Computed values

RPBE//rev-vdW-DF2 run on elementary step cyclo[C(CH(CH2)2)CHCC(CH3)(O)CHCH]* + O* -> cyclo[C(CH(CH2)2)CCHC(CH3)(O)CCH]* + OH* on the Ru(10-15) surface finished: barrier height from the separately adsorbed reactants = 1.48 eV